PET-MAD-S 1.6 (machine-learned potential) run on tetragonal Pd₅ZnBi (P4/mmm), +3% isotropic strain within the (001) plane finished: cell volume per atom = 17.4 Å3/atom